compound & symmetry & theory & total magnetic moment per atom [μB/atom] \\
\hline
HoPtBi & F-43m & WC & 1.26 \\